## α-cristobalite SiO2(101) terminated by 4.9 non-geminal single silanol groups per nm², reaction O-VOCl2* + H2O → O-VOCl(OH)* + HCl (co-reactant's ligand exchange; following O-H* + VOCl3 → O-VOCl2* + HCl; the grafted V is bonded to one O of the surface), 1.63 nm² slab cell
r2SCAN+rVV10 results
lower bound on the TS imaginary frequency: 458 cm^-1

## the reaction Mo(CO)6* + O* → Mo(CO)5* + CO2* on Mo(111)
r2SCAN+rVV10//rev-vdW-DF2 results
remark: the same calculation in rev-vdW-DF2 missed its lab check; a lower minimum lies just before the saddle
reaction barrier referenced to the separately adsorbed reactants: 1.33 eV

## dissociation of Al(CH3CH(CH2)CH3)I2* into AlI2* and CH3CH(CH2)CH3* on Al-terminated Al3Ti(110)
optB88-vdW//rev-vdW-DF2 results
remark: the same calculation in rev-vdW-DF2 missed its lab check; an adsorbate has partly split
activation barrier relative to the adsorbed reactant: 0.45 eV

## gas-phase reaction Bi(NHtBu)3 → Bi(NH2)(NHtBu)2 + Me2C=CH2
transition-state theory on ωB97M(2)//PBE0-D3(BJ) results
remark: not checked against measurements
common logarithm of the unimolecular rate coefficient in the high-pressure limit (s⁻¹), 200 °C: -16.5
common logarithm of the unimolecular rate coefficient in the high-pressure limit (s⁻¹), 300 °C: -11.2
common logarithm of the unimolecular rate coefficient in the high-pressure limit (s⁻¹), 400 °C: -7.4

## gas-phase reaction IrF5 + NH3 → IrF4(NH2) + HF
r2SCAN-D4//PBE0-D3(BJ) results
remark: not checked against measurements; a ground state's spin is unsure
reaction enthalpy ΔHr at T = 298 K: -102.7 kJ/mol

## CPV3 (No. 63), geometry optimized at the r²SCAN level, axis convention a < c < b
DFT-PBEsol results
G/A (ballistic) across (001): 0.765 ×10¹⁵ S/m²
G/A (ballistic) across (100): 0.698 ×10¹⁵ S/m²
G/A (ballistic) across (010): 0.469 ×10¹⁵ S/m²
G/A (ballistic) across (110): 0.676 ×10¹⁵ S/m²
G/A (ballistic) across (101): 0.730 ×10¹⁵ S/m²
G/A (ballistic) across (011): 0.684 ×10¹⁵ S/m²

## beta-Si3N4 (P63/m), Au on Si's site, net spin 0 μB at charge -1 and 1 μB at charge -2, in a metastable form at charge -1
HISS results
remark: a lower electronic state was found; such barriers missed their lab check, and real ones can be far lower
hole capture barrier from Marcus theory (initial charge state -2): 1.03 eV

## asymmetric 35.4° grain boundary (1 -4 1)/(-11 -4 5) (Σ27) in fcc Ag
DFT-r2SCAN results
largest-hole radius (distance to nearest atomic nucleus): 2.30 Å